Computed values

formula	system	method	remark	transition level above valence band of amorphous In3GaZn2O8 (+2/+1) [eV]
Zn_Hf near the a-HfO₂/a-In₃GaZn₂O₈ interface	2.0 Å from interface 1 in a-HfO₂, coordinated by 8 O	HISS	one site in one model; a metastable level in HSE06; involves a charge at which the stack's own anions bond to each other; not converged with the cell's size; the same calculation in HSE06 missed its lab check	2.36